{"formula": "gaseous MoO(OH)2Br2", "xc": "ωB97X-D3(BJ)", "dipole moment [D]": 1.82}
{"formula": "a single Cu adatom on Ir(100)", "xc": "transition-state theory on PBEsol with r2SCAN+rVV10's prefactor", "remark": "the same calculation in r2SCAN+rVV10 missed its lab check on barriers", "rate per path of hopping in the easiest direction (25 °C) [s⁻¹]": 1.1, "rate per path of hopping in the easiest direction (100 °C) [s⁻¹]": 350, "rate per path of hopping in the easiest direction (250 °C) [s⁻¹]": 260000, "rate per path of hopping in the easiest direction (400 °C) [s⁻¹]": 1e+07}
{"formula": "wurtzite InN", "sg": "P63mc", "case": "O on N's site", "xc": "r2SCAN with HSE06 band edges", "remark": "a further charge may be stable; this method missed its lab check", "highest stable charge [e]": 1, "lowest stable charge [e]": 0.00}
{"formula": "gas-phase reaction MoOCl4 + HOSiH2OSiH2OH → MoO(OSiH2OSiH2OH)Cl3 + HCl", "case": "path: proton relay through the neighboring OH; second reactant: a molecular model of a pair of neighbouring silanols; surface modeled: silica", "xc": "ωB97M-V//ωB97X-D3(BJ)", "Eckart tunneling factor at the highest transition state (100 °C)": 1, "Eckart tunneling factor at the highest transition state (200 °C)": 1, "Eckart tunneling factor at the highest transition state (300 °C)": 1, "Eckart tunneling factor at the highest transition state (400 °C)": 1}
{"formula": "unmodified molybdenum (110)", "case": "ordered monolayer of the carboxylic acid C11H5F17O2 (R-COOH → RCOO* + ½ H2, R = 1H,1H,2H,2H-perfluorodecyl), molecular coverage 2.86 nm⁻², 1 per periodic cell", "xc": "BEEF-vdW on rev-vdW-DF2 geometries", "remark": "not checked against measurements; a carboxylate has bent over, and binds through its carbon too", "reaction energy per molecule (from the uncoated surface and the gas, negative if favourable) [eV]": -2.55}
{"formula": "the gas-phase insertion SiCl(CH3)3 + SiH2 → CH3Si(CH3)2SiH2Cl", "xc": "r2SCAN-D4//ωB97X-D3(BJ)", "reaction enthalpy at 298 K [kJ/mol]": -221.8}
{"formula": "wurtzite GaN", "sg": "P63mc", "case": "Ga on N's site, net spin 1 μB at charge -1 and 0 μB at charge -2", "xc": "r²SCAN", "remark": "one charge would lose its carrier to a band; such energies were too low in their lab check", "vertical photoionization energy (electron release from charge -2) [eV]": 0.23, "vertical emission energy if radiative (hole capture at charge -2) [eV]": 2.13}
{"formula": "low-density a-InGaZnO4 (ρ = 5.24 g/cm³)", "case": "Ga atom (bonded to 4 O; 3.62 Å from the defect) at interstitial H (charge -1; as H on metal; nearest metals Ga at 1.5 Å, Zn at 2.7 Å, Ga at 2.8 Å, Ga at 3.0 Å and In at 3.0 Å)", "xc": "r²SCAN", "remark": "such values missed their lab check; a learned potential made the glass; usually not the lowest form at this charge", "quadrupole coupling C_Q of ⁷¹Ga [MHz]": 20.2, "field-gradient asymmetry η": 0.43}
{"formula": "diamond (carbon)", "case": "Au_{i}", "xc": "DD-RSH-CAM", "remark": "a lower state may be missing; not converged with the cell's size; a charge may not be stable; the guest may have taken a host atom's site; this method missed its lab check on levels", "zero phonon line (hole capture at charge 0) [eV]": 3.29, "relaxation energy (hole capture at charge 0) [eV]": 1.73, "mean phonon energy (hole capture at charge 0) [meV]": 42, "lower bound on the Huang Rhys factor (hole capture at charge 0)": 40.9, "classical barrier to nonradiative capture (hole capture at charge 0) [eV]": 0.35, "emission peak if radiative (hole capture at charge 0) [eV]": 1.56}
{"formula": "amorphous SiO2 surface with an OH density of 4.1 nm⁻²", "case": "inhibitor layer of methoxytrimethylsilane (bound by SiMe3(OMe) + H* → SiC3H9* + CH4O), 1.45 nm² surface unit cell", "xc": "HSE06-D3(BJ)//r2SCAN+rVV10", "remark": "r2SCAN+rVV10 missed its lab check on layers' densities and losses; one patch of a glass that a learned potential made; the slab has a lower form; this layer may not form", "saturation coverage (until sites run out or further molecules gain over 0.5 eV less than the first) [molecules per nm²]": 2.8}
{"formula": "aqueous cleavage of the Ti-N bond of Ti(NH2)3-NHTi(NH2)3 (a cluster model of a nitrogen-rich nitride of Ti) by H2O2 (keeping its O-O bond)", "case": "3 extra explicit H2O, [etchant] = 1 M, incoming ligand coordinates to the metal first", "xc": "ωB97M-V/SMD//B3LYP-D4", "remark": "this method missed its lab check; another path, with a much lower barrier, may be taken instead; the metal has fewer neighbors than in many solids, so may react far more easily than its film; the metal may hold too few waters; ωB97M-V's barriers on metals are below measured ones; forms with a further bridge, which can be much lower, were left out", "Gibbs energy barrier at 25 °C (largest rise from the reactants or any minimum reached first) [kJ/mol]": 36.2, "log10 of the Eyring rate per bond in s⁻¹ (25 °C, 1 mol/L of etchant)": 6.4}
{"formula": "zircon (ZrSiO4)", "case": "Cu_{i}, lowest-energy structure on the migration pathway", "xc": "HSE06", "remark": "not checked against measurements", "relaxation volume (charge +1, Fermi level at the valence band top) [Å³]": 7.8, "relaxation volume (charge +1, Fermi level at the conduction band bottom) [Å³]": 12.2}
{"formula": "In-Ga-Zn oxide (amorphous, 3:1:2 metal atomic ratio)", "case": "O atom (bonded to 2 In and 1 Ga; 2.73 Å from the defect) at interstitial H (charge -1; as H on metal; nearest metals Zn at 1.7 Å, Zn at 1.7 Å, In at 3.0 Å, In at 3.2 Å and Ga at 3.3 Å)", "xc": "LAK on r2SCAN geometries", "remark": "such values missed their lab check; a learned potential made the glass; the structure isn't a minimum in HSE06; usually not the lowest form at this charge; includes a lasting rearrangement of the glass", "quadrupole coupling C_Q of ¹⁷O [MHz]": 5.05}
{"formula": "a free-standing (112) film of 8 cation layers cut from tetragonal (P42/nmc) HfO2", "case": "indexed on a 3.6 × 3.6 × 5.2 Å cell, with 4 H2O taken up on each face per 36 Å² cell", "xc": "PBEsol on r2SCAN+rVV10 geometries", "remark": "the same calculation in r2SCAN+rVV10 missed its lab check; it may have no barrier to the lower form; only metastable", "surface energy (mean of both faces, relative to the crystal and free H2O at 0 K) [J/m2]": -0.65, "energy change from the bare film (per H2O taken up, negative if favorable) [eV]": -1.338}
{"formula": "Ru(CH3CH)Cp(CO)2 adsorbed on Ru(0001)", "xc": "r2SCAN+rVV10//rev-vdW-DF2", "remark": "the same calculation in rev-vdW-DF2 missed its lab check; some starts fell apart, so it may be short-lived", "formation energy (against Ru(s), CH4(g), H2O(g) and H2(g)) [eV]": 9.11}
{"formula": "non-crystalline In-Zn oxide of metal composition In:Zn = 1:3", "case": "O atom (of a hydroxyl; neighbours Zn at 1.98 Å (which has 4 O), In at 2.17 Å (5 O), Zn at 2.33 Å (5 O); H at 0.996 Å; 1.0 Å from the defect) at interstitial H (charge +1; as a hydroxyl; nearest metals Zn at 2.5 Å, In at 2.6 Å, Zn at 2.6 Å, Zn at 2.6 Å and Zn at 2.6 Å), 1 eV broadening applied, energy calibrant: measured ZnO peak", "xc": "LAK with a full core hole on r2SCAN geometries", "remark": "such values missed their lab check; a learned potential made the glass", "onset of the O K-edge absorption (where the cross-section reaches 0.25 Mb) [eV]": 533.57, "centroid of the O K-edge absorption (over 528 to 548 eV) [eV]": 539.34, "peak energy of the O K-edge absorption (1st of 2 peaks) [eV]": 535.2, "peak energy of the O K-edge absorption (2nd of 2 peaks) [eV]": 539.0}
{"formula": "otherwise Cl-terminated Si(001)-(2×1)", "case": "reaction SnH4(g) → SnH3* + H* (dissociative adsorption) at the two atoms of one dimer (bare Si and bare Si), 2.36 nm² surface cell", "xc": "RPBE//r2SCAN+rVV10", "remark": "not checked against measurements", "adsorption energy before reaction (negative if bound) [eV]": -0.28, "reaction energy (from the separated reactants to the product) [eV]": -1.92}
{"formula": "W/o-Hf0.5Zr0.5O2/W stack in short circuit ((001)-oriented Pca2_1 film, (110)-oriented metal)", "case": "8 cation planes thick, ordered alloy, bcc W strained to fit the film, abrupt single-domain model, polarization counted from cubic fluorite, with 1/2 F added for each outermost cation at its top interface, polarized toward the top interface, at the interface that the polarization points toward", "xc": "r2SCAN+rVV10", "remark": "not checked against measurements; the film reconstructed here", "areal density of contacts from the film's O to the electrode's W [per nm²]": 13.9, "shortest length of contacts from the film's O to the electrode's W [Å]": 2.04, "mean length of contacts from the film's O to the electrode's W [Å]": 2.18, "areal density of contacts from the film's Zr to the electrode's W [per nm²]": 13.9, "shortest length of contacts from the film's Zr to the electrode's W [Å]": 2.92, "mean length of contacts from the film's Zr to the electrode's W [Å]": 3.31}
{"formula": "the gas-phase dissociation Ta(allyl)Cl4 → Ta(allyl)Cl3 + Cl", "xc": "ωB97M-V//ωB97X-D3(BJ)", "remark": "not checked against measurements", "bond dissociation energy at 0 K [eV]": 3.29}
{"formula": "electron-attachment-induced cleavage of vapor-phase PbOCl into neutral PbO and the atomic chlorine anion", "xc": "PBE0-D3(BJ)//ωB97X-D3(BJ)", "remark": "not checked against measurements", "thermochemical threshold energy at 0 K [eV]": -1.40}
{"formula": "the reaction SiCl2F* → SiCl2* + F* on Si-terminated PtSi(011) (axes b < a < c)", "xc": "harmonic transition-state theory on rev-vdW-DF2", "remark": "this method missed its lab check on barriers", "log10 of the forward rate constant in s⁻¹ (200 °C)": 6.1, "log10 of the forward rate constant in s⁻¹ (300 °C)": 7.3, "log10 of the forward rate constant in s⁻¹ (400 °C)": 8.1, "log10 of the backward rate constant in s⁻¹ (300 °C, per site at unit coverages)": 5.0}
{"formula": "layered hexagonal (held flat) GaN with Er on 16.7% of the cation sites", "case": "stress-free, one quasi-random Ga40Er8N48 cell", "xc": "GGA-PBEsol", "remark": "not checked against measurements", "energy relative to the wurtzite phase [meV per formula unit]": 333.5}
{"formula": "wurtzite zinc(II) oxide", "case": "orientationally averaged", "xc": "r2SCAN + Boltzmann transport (3- and 4-phonon and isotope scattering)", "remark": "not checked against measurements", "lattice thermal conductivity at 200 K [W/(m K)]": 82.9, "lattice thermal conductivity at 300 K [W/(m K)]": 48.1, "lattice thermal conductivity at 400 K [W/(m K)]": 33.1, "lattice thermal conductivity at 600 K [W/(m K)]": 19.7, "measured": "thermal conductivity 0.54 W/(cm K) (wurtzite, approximate value)"}
{"formula": "H interstitial in an amorphous In-Ga mixed oxide (In:Ga = 1:2 by moles of metal)", "case": "charge: -1, H–Ga bond: 1.55 Å, nearest O to H: 2.63 Å", "xc": "r²SCAN", "remark": "a learned potential made the glass; this method's wavenumbers just missed their lab check", "highest harmonic wavenumber of H [cm-1]": 1940, "Bader charge of H [e]": -0.40}
{"formula": "non-crystalline Si3N4 with 4.3 surface NH2 and 4.3 surface NH per square nanometer", "case": "reaction AsH3 → AsH2* + H* (with the H going to the surface's N, opening one of the surface's Si-N bonds), cell footprint 1.16 nm², gas pressure set to 10 Pa", "xc": "transition-state theory on optB88-vdW//r2SCAN+rVV10", "remark": "r2SCAN+rVV10 missed its lab check on sticking probabilities; its edge-sharing tetrahedra may be unusually reactive; one patch of a glass that a learned potential made; the product can fall back, so it assumes a further step that takes 1 s; the slab has a lower form", "log10 of the net rate per site in s⁻¹, ignoring competing reactions (150 °C)": -11.3, "log10 of the net rate per site in s⁻¹, ignoring competing reactions (250 °C)": -11.4, "log10 of the net rate per site in s⁻¹, ignoring competing reactions (350 °C)": -11.4, "log10 of the net rate per site in s⁻¹, ignoring competing reactions (450 °C)": -11.4}
{"formula": "protonolysis reaction ZnCl2(g) + HI(g) → ZnClI(g) + HCl(g)", "xc": "transition-state theory with Eckart tunneling on ωB97M-V//ωB97X-D3(BJ)", "remark": "this method missed its lab check on rates", "log10 of the rate constant in cm³ molecule⁻¹ s⁻¹ (100 °C, high-pressure limit)": -13.4, "log10 of the rate constant in cm³ molecule⁻¹ s⁻¹ (200 °C, high-pressure limit)": -13.1, "log10 of the rate constant in cm³ molecule⁻¹ s⁻¹ (300 °C, high-pressure limit)": -12.8, "log10 of the rate constant in cm³ molecule⁻¹ s⁻¹ (400 °C, high-pressure limit)": -12.7}
{"formula": "bare Cu(111) slab", "case": "full inhibitor layer of ethanol (bound by EtOH → C2H5O* + ½ H2), 1.48 nm² periodic slab, molecular surface concentration 4.7 nm⁻²", "xc": "RPBE//r2SCAN+rVV10", "remark": "r2SCAN+rVV10 missed its lab check on layers' densities and losses", "mean reaction energy per molecule [eV]": 0.72, "reaction energy of putting back the most weakly held molecule [eV]": 1.07}
{"formula": "gaseous Mo(CO)4(CNMe)", "case": "name: tetracarbonyl(methyl isocyanide)molybdenum", "xc": "binary-encounter-Bethe (BEB) theory on Hartree-Fock orbitals with an ωB97M-V threshold", "remark": "not checked against measurements; Hartree-Fock's electronic state may differ from DFT's", "total electron-impact ionization cross section at 50 eV [Å²]": 20.4, "total electron-impact ionization cross section at 70 eV [Å²]": 22.2, "total electron-impact ionization cross section at 100 eV [Å²]": 22.2, "total electron-impact ionization cross section at 200 eV [Å²]": 18.5, "total electron-impact ionization cross section at 500 eV [Å²]": 11.3, "total electron-impact ionization cross section at 1000 eV [Å²]": 6.94}
{"formula": "pseudomorphic Re film on W(100)", "case": "3 atomic layers", "xc": "r2SCAN+rVV10", "remark": "the slab's magnetism may be an artefact", "work function [eV]": 4.24, "shortest distance from the first layer to substrate W [Å]": 2.69, "Bader charge per atom of the first layer [e]": -0.35, "magnitude of the top layer's Hirshfeld spin moment per atom [μB]": 0.00, "top layer's d-band centre relative to the Fermi level [eV]": -1.14}
{"formula": "wz-AlN:Zn,Ti with 12.5% Zn and 12.5% Ti as percentages of all cation sites", "case": "fully relaxed Al36Zn6Ti6N48 supercell, one special quasi-random structure", "xc": "HSE06 on r2SCAN+rVV10 geometries", "remark": "this method missed its lab check", "calculated band gap (counting any defect levels) [eV]": 2.38}
{"formula": "4H-carborundum", "case": "Cl_{C}-H_{i} pair, 4H polytype, charge 0, Cs symmetry, local vibrational mode: the 3rd highest of 3, a bend or wag of H across its bond to Si", "xc": "PBEsol at r2SCAN's lattice", "harmonic wavenumber [cm-1]": 1376}
{"formula": "hafnon (hafnium orthosilicate)", "case": "V_{O}, lowest-energy structure taken separately for each charge", "xc": "HSE06", "remark": "not checked against measurements", "change in formation energy at a hydrostatic volume change of -1.5% (charge 0) [meV]": -79, "change in formation energy at a hydrostatic volume change of +1.5% (charge 0) [meV]": 66, "change in formation energy at -2% biaxial strain in the (001) plane (charge 0) [meV]": -143, "change in formation energy at +2% biaxial strain in the (001) plane (charge 0) [meV]": 52, "change in formation energy at -1% strain under uniaxial stress along [100] in the most favourable orientation (charge 0) [meV]": -35, "change in formation energy at +1% strain under uniaxial stress along [100] in the most favourable orientation (charge 0) [meV]": 15}